First-principles data

rearranged configuration of the OH-covered amorphous InGaZnO4 surface after exchange of 3.4 OH groups per nm² for Br, removal of one surface atom as ZnBr2(g), 1.16 nm² slab cell
functional: RPBE//r²SCAN+rVV10
remark: not checked against measurements; a rebuilt layer, which a real surface needn't reach; an upper bound; one patch of a glass that a learned potential made
removal energy (at the easiest site found, with any ligands taken from the surface): 2.31 eV

initially uncovered monoclinic-phase HfO2 (-111) facet following adsorption of 3.1 HF per square nanometre, removal of one surface atom as H2O(g), 1.31 nm² slab cell
functional: HSE06//r²SCAN+rVV10
remark: not checked against measurements; a rebuilt layer, which a real surface needn't reach; an upper bound
removal energy (at the easiest site found, with any ligands taken from the surface): 1.42 eV

initially clean Ni(100) after adsorption of 16.7 S atoms per nm², removal of one surface atom as Ni(g), 0.96 nm² slab cell
functional: RPBE//r²SCAN+rVV10
remark: not checked against measurements; a rebuilt layer, which a real surface needn't reach; an upper bound; its electronic state is in doubt
removal energy (at the easiest site found, with any ligands taken from the surface): 3.88 eV

initially clean Mo(110) after adsorption of 10.7 F atoms per nm², removal of one surface atom as MoF6(g), 0.84 nm² slab cell
functional: rev-vdW-DF2//r²SCAN+rVV10
remark: not checked against measurements; an upper bound
removal energy (at the easiest site found, with any ligands taken from the surface): 6.87 eV

initially bare Si0.5Ge0.5(100), with buckled dimers (p(2×2)), after adsorbing 3.3 HF per nm², removal of one surface atom as GeH(g), 1.23 nm² slab cell
functional: RPBE//r²SCAN+rVV10
remark: not checked against measurements; an upper bound; one random arrangement of the alloy
removal energy (at the easiest site found, with any ligands taken from the surface): 4.67 eV

initially clean W(110) after adsorption of 10.6 O atoms per nm², removal of one surface atom as WO3(g), 0.85 nm² slab cell
functional: RPBE//r²SCAN+rVV10
remark: not checked against measurements; an upper bound
removal energy (at the easiest site found, with any ligands taken from the surface): 8.36 eV

HCl/AlN(10-10) (9.7 molecules nm⁻² adsorbed on the clean surface), removal of one surface atom as NH3(g), 0.93 nm² slab cell
functional: r²SCAN+rVV10
remark: not checked against measurements; a rebuilt layer, which a real surface needn't reach; an upper bound
removal energy (at the easiest site found, with any ligands taken from the surface): 2.62 eV

initially bare Ru(0001), after adsorbing 15.9 H per nm², removal of one surface atom as Ru(g), 0.76 nm² cell
functional: rev-vdW-DF2//r²SCAN+rVV10
remark: not checked against measurements; an upper bound
removal energy (at the easiest site found, with any ligands taken from the surface): 8.89 eV